Simulation summary

DFT (r2SCAN) predicts that Sc₆Co₂Ge (space group Immm) has an unscreened free-carrier plasma energy ħω_p of 1.57 eV, a minimum unscreened plasma energy over polarizations of 1.13 eV, a lowest plasmon energy of 14.16 eV, a solar absorptance of an opaque sample of 44 %, a visible light transmittance of a 10 nm film of 22 % and a hyperbolic window width of 0.00 eV.
r²SCAN+rVV10 predicts that Sb₄S₅Cl₂ (space group Pnma) has an average Sb Bader charge of 1.33 e, an average S Bader charge of -0.81 e and an average Cl Bader charge of -0.65 e.
DFT (r2SCAN) gives PtSiS (space group Pbca) a Vzz(Si) of 3.71 ×10²¹ V/m², a ηQ(Si) of 0.39, a Vzz(S) of 2.06 ×10²¹ V/m², a ηQ(S) of 0.73, an abs(CQ) for S of 3.45 MHz and a highest NQR transition frequency for S of 1.87 MHz.
DFT (r2SCAN) predicts that Fe₄P₆ON₁₂ (space group I4̄3m) has a magnetic moment per atom of 0.00 μB/atom.
DFT (r2SCAN) predicts that LiY(CO₃)₂ (space group C2/c) has a volume per atom of 10.2 Å^3/atom.
DFT (r2SCAN) predicts that ordered Mg₁.₅Zn₀.₅Ni (space group Fd3̄m) has an interband ε2 at 3 eV of 13 and an interband ε2 at 5 eV of 3.4.
r²SCAN+rVV10 predicts that Sb₃Se₄ (space group C2/m) has an interband ε2 at 0.5 eV of 7.1, an interband ε2 at 0.75 eV of 14, an interband ε2 at 1 eV of 23, an interband ε2 at 1.25 eV of 20, an interband ε2 at 1.5 eV of 18 and an interband ε2 at 2 eV of 24.
DFT (r2SCAN) predicts that Sc₂SiS (space group Cmcm) has an interband ε2 averaged over 800–2500 nm of 23.